{"compound": "cadmium zinc oxide CdZn2O3", "space_group": "Imm2, No. 44", "system": "(010) facet, 10.0 Å film", "method": "PBEsol", "electron affinity [eV]": 5.39}
{"compound": "ZrSiN2F2", "space_group": "Fdd2, No. 43", "system": "(010) facet, 4.9 Å film", "method": "PBEsol", "electron affinity [eV]": 3.73}
{"compound": "ZnHgSSe", "space_group": "P3m1, No. 156", "system": "(11-20) facet, 6.0 Å film", "method": "PBEsol", "electron affinity [eV]": 4.18}
{"compound": "hafnium zirconium selenide Hf3ZrSe8", "system": "two-dimensional (2D) nanosheet", "method": "r2SCAN", "electron affinity [eV]": 5.00}
{"compound": "GeO2", "space_group": "P43212, No. 96", "system": "(100) facet, 10.0 Å film", "method": "r2SCAN", "electron affinity [eV]": 5.01}
{"compound": "Ga2PSb", "system": "(11-20) slab, about 8 Å thick ({110} on the underlying cubic axes)", "method": "LDA", "electron affinity [eV]": 4.26}
{"compound": "PbLi2GeS4", "space_group": "I-42m, No. 121", "system": "(100) facet, 16.2 Å film", "method": "LAK", "electron affinity [eV]": 4.27}
{"compound": "tetragonal LiBO2", "system": "(110) facet, 7.4 Å film", "method": "HSE06@PBE", "electron affinity [eV]": 0.83}
{"compound": "HfZrO4", "space_group": "Pmmn", "system": "(100) surface, 3.6 Å film", "method": "PBE", "electron affinity [eV]": 2.53}
{"compound": "ferroelectric NbLiO3", "space_group": "R3c, No. 161", "system": "(11-20) facet, 7.8 Å film", "experiment": "NbLiO3 (R3c): electron affinity 1.5 eV", "method": "PBE", "electron affinity [eV]": 4.12}
{"compound": "AlInBAs3", "space_group": "P3m1, No. 156", "system": "(11-20) facet, 5.9 Å film", "method": "WC", "electron affinity [eV]": 4.22}
{"compound": "Li4NH", "space_group": "I41/a, No. 88", "system": "(110) facet, 6.8 Å film", "method": "RPBE", "electron affinity [eV]": 1.16}